Computed values

Formula & Case & Method & Remark & d$_{avg}$ of the bonds involved in the stretching mode [Å] \\
\hline
α-cristobalite SiO2(101) with 4.9 single silanols per nm² & band of the Si-O stretch of OH bonded to Si (mixed with the motion of the slab's own bonds; bend of OH bonded to Si; 7 modes per cell) at the reacting site after the step Sn-O-H* + HfCl4 → Sn-O-HfCl3* + HCl (earlier: SnCl4 binds at O-H and loses Cl as HCl, then H2O replaces the grafted group's Cl with OH, releasing HCl (three times)), 1.6 nm² cell & rev-vdW-DF2 & the product may have lower forms & 1.632 \\